crystal & space group & system & theory & remark & surface energy γ [J m-2] \\
\hline
Pt2CeSi2 & P4/nmm, No. 129 & (103) face & r2SCAN & - & 1.40 \\
SnMg7Ag16Ge8O32 & I-4, No. 82 & (101) face & r2SCAN & may be polar & 0.78 \\
AgCu2GeTe4 & I-42m & (312) surface & r2SCAN+rVV10 & perhaps lowered by a distortion & 0.58 \\
chalcopyrite cadmium silicon phosphide & - & (101) face & r2SCAN+rVV10 & perhaps lowered by a distortion & 1.11 \\
Lu3GdO6 & Ibca, No. 73 & (110) face & r2SCAN & - & 1.38 \\
CdCN2 (cadmium cyanamide) & R-3m, No. 166 & (11-20) face & r2SCAN & - & 0.57 \\
CuIn3P2S2 & P-4m2 & (001) surface & r2SCAN & may be polar & 0.93 \\
Ta2Bi4O11 & P-1, No. 2 & (001) face & r2SCAN & - & 0.53 \\
NaNbO3 & Pnma & (021) surface & r2SCAN & perhaps lowered by a distortion & 0.38 \\
ZrFeIr & Imma & (121) surface & r2SCAN & - & 2.43 \\
SnCdAg2Se3S & P1, No. 1 & (101) face & r2SCAN+rVV10 & - & 0.44 \\
InAgSiSe4 & I-4, No. 82 & (100) face & r2SCAN+rVV10 & - & 0.50 \\
Th5C4F & C2/m, No. 12 & (31-2) face & r2SCAN & - & 1.14 \\
AlB2-type hafnium diboride & P6/mmm, No. 191 & (10-11) face & r2SCAN+rVV10 & - & 3.36 \\
TiHfBa2O6 & P4mm, No. 99 & (102) face & r2SCAN & - & 1.31 \\
RhAgO2 & P63/mmc, No. 194 & (0001) face & r2SCAN+U+rVV10 & - & 1.47 \\